Calculated properties

Compound	Space group	Theory	Shear modulus G [GPa]	E [GPa]
Mg2Pb3Se5	R-3m	r2SCAN+rVV10	31	79